Calculated properties

crystal; space group; functional; result
ScBiTe; P4/nmm; HISS; "modulus of rigidity (Hill average) 27.45 GPa; Hill-averaged Young's modulus 72.38 GPa; stiffness matrix element C11 110.5 GPa; stiffness matrix element C12 72.68 GPa; stiffness matrix element C13 26.96 GPa; stiffness matrix element C33 126.4 GPa"
Ga3Rh4Sc; R-3m; MACE-MPA-0 (machine-learned potential); "modulus of rigidity (Hill average) 65.81 GPa; Hill-averaged Young's modulus 176.0 GPa; stiffness matrix element C11 273.4 GPa; stiffness matrix element C12 140.7 GPa; stiffness matrix element C13 124.0 GPa; stiffness matrix element C33 301.5 GPa"
Au2C3S3; P-1; PET-OMAD-S (machine-learned potential); "modulus of rigidity (Hill average) 13.19 GPa; Hill-averaged Young's modulus 33.24 GPa; νH 0.261; aggregate compressional wave velocity VP 2.566 km/s; isotropic aggregate VS 1.460 km/s; Debye temperature from elastic wave velocities 185.6 K"
Se2Cl; C2/m; vdW-DF3-opt1; "modulus of rigidity (Hill average) 12.72 GPa; Hill-averaged Young's modulus 32.77 GPa; νH 0.288"
Hf4S; Pm-3m; MACE-MPA-0 (machine-learned potential); "modulus of rigidity (Hill average) 59.88 GPa; Hill-averaged Young's modulus 158.6 GPa; stiffness matrix element C11 289.8 GPa; stiffness matrix element C12 80.69 GPa; stiffness matrix element C44 40.50 GPa; νH 0.324"
ordered Cd0.5Hg0.5S0.5Te0.5; P3m1; PET-MAD-S 1.6 (machine-learned potential); "modulus of rigidity (Hill average) 12.98 GPa; Hill-averaged Young's modulus 35.61 GPa; stiffness matrix element C11 64.35 GPa; stiffness matrix element C12 39.45 GPa; stiffness matrix element C13 32.67 GPa; stiffness matrix element C33 77.91 GPa"
Al3NiS6; R-3; PET-OMat-S (machine-learned potential); "modulus of rigidity (Hill average) 34.13 GPa; Hill-averaged Young's modulus 86.29 GPa; stiffness matrix element C11 144.2 GPa; stiffness matrix element C12 36.43 GPa; stiffness matrix element C13 25.58 GPa; stiffness matrix element C33 97.27 GPa"
NaH; Fm-3m; WC; "modulus of rigidity (Hill average) 20.56 GPa; Hill-averaged Young's modulus 47.96 GPa; stiffness matrix element C11 46.75 GPa; stiffness matrix element C12 12.55 GPa; stiffness matrix element C44 23.26 GPa"
Cr2MoC; Cmcm; PET-OMat-S (machine-learned potential); "modulus of rigidity (Hill average) 122.3 GPa; Hill-averaged Young's modulus 321.8 GPa; νH 0.316; aggregate compressional wave velocity VP 7.400 km/s; isotropic aggregate VS 3.842 km/s; Debye temperature from elastic wave velocities 582.4 K"
Nb2Pt3S8; P-3m1; PET-MAD-S 1.6+D3(BJ) (machine-learned potential); "modulus of rigidity (Hill average) 6.37 GPa; Hill-averaged Young's modulus 17.46 GPa; stiffness matrix element C11 39.92 GPa; stiffness matrix element C12 16.32 GPa; stiffness matrix element C13 14.76 GPa; stiffness matrix element C33 33.27 GPa"
Y2Ga2Sn2N; I4/mmm; PET-MAD-S 1.6 (machine-learned potential); "modulus of rigidity (Hill average) 30.47 GPa; Hill-averaged Young's modulus 78.45 GPa; stiffness matrix element C11 98.93 GPa; stiffness matrix element C12 63.25 GPa; stiffness matrix element C13 20.65 GPa; stiffness matrix element C33 146.4 GPa"
ordered CuS0.8Te0.2; I-4; MACE-MPA-0 (machine-learned potential); "modulus of rigidity (Hill average) 17.43 GPa; Hill-averaged Young's modulus 48.31 GPa; stiffness matrix element C11 90.34 GPa; stiffness matrix element C12 59.82 GPa; stiffness matrix element C13 63.78 GPa; stiffness matrix element C33 80.79 GPa"